{"formula": "ZrMnB4", "sg": "Pbam", "xc": "r2SCAN", "electrons per atom (filled shells, Zr 4d)": 2.9, "band centre from the Fermi level (filled shells, Zr 4d) [eV]": -4.11, "electrons per atom (filled shells, Mn 3d)": 5.8, "band centre from the Fermi level (filled shells, Mn 3d) [eV]": -2.68, "electrons per atom (filled shells, B 2p)": 2.6, "band centre from the Fermi level (filled shells, B 2p) [eV]": -5.39}
{"formula": "rhombohedral Ti2PS", "sg": "R3m, rhombohedral", "xc": "r2SCAN", "wavelength (dip in reflectance) [nm]": 440, "reflectance (dip in reflectance) [%]": 33}
{"formula": "monoclinic Hf4Mn2In5", "sg": "P2/m, monoclinic", "xc": "r2SCAN", "elastic constant (C46) [GPa]": 4.3}
{"formula": "orthorhombic CaPd2Au5", "sg": "Pbam, orthorhombic", "xc": "r2SCAN", "absorption of a small sphere in water (400 to 700 nm) [μm²/μm³]": 22, "absorption of a small sphere in water (700 to 1350 nm) [μm²/μm³]": 5.4}
{"formula": "Sr2PdAuGa4", "sg": "Amm2", "xc": "r2SCAN", "electrons per atom (filled shells, Ga 4p)": 2.4, "band centre from the Fermi level (filled shells, Ga 4p) [eV]": -2.63}
{"formula": "orthorhombic La2O2(O2)", "sg": "Amm2, orthorhombic", "xc": "r2SCAN", "energy above hull [meV/atom]": 69, "cohesive energy [eV/atom]": 6.28, "density [g/cm³]": 6.11}
{"formula": "NiPdGaF6", "sg": "C2/c", "xc": "r2SCAN+U", "volume [Å³ per atom]": 13}
{"formula": "trigonal NaPbLaBr6", "sg": "P-31c, trigonal", "xc": "r2SCAN+rVV10 shifted to the HSE06 gap", "onset of direct absorption at 1 per μm [eV]": 4.57, "calculated onset above band gap [eV]": 0.35, "onset of direct absorption at 10 per μm [eV]": 4.78, "direct absorption at 589 nm [per μm]": 0.00, "efficiency of an ideal solar cell 0.5 μm thick by direct absorption [%]": 0.0}
{"formula": "Ta3O6N", "sg": "Cm", "xc": "r2SCAN", "elastic constant (C11) [GPa]": 398, "elastic constant (C12) [GPa]": 144, "elastic constant (C13) [GPa]": 98.8, "elastic constant (C22) [GPa]": 399, "elastic constant (C23) [GPa]": 108, "elastic constant (C33) [GPa]": 431}
{"formula": "rhombohedral Li2FeOsO6", "sg": "R3, rhombohedral", "xc": "r2SCAN+U", "magnetisation [T]": 0.48, "spin polarisation at Fermi level [%]": -100}
{"formula": "monoclinic Rb3AmP2S8", "sg": "P21, monoclinic", "xc": "r2SCAN+rVV10", "mean Bader charge (Rb) [e]": 0.84, "mean Bader charge (Am) [e]": 1.81, "mean Bader charge (P) [e]": 1.64, "mean Bader charge (S) [e]": -0.95}
{"formula": "triclinic C18H12N4O4", "sg": "P-1, triclinic", "xc": "r2SCAN+rVV10 shifted to the HSE06 gap", "refractive index at long wavelengths": 1.87, "electronic permittivity": 3.49, "refractive index at 589 nm": 1.93, "birefringence at long wavelengths": 0.626, "birefringence at 589 nm": 0.716, "Abbe number": 17}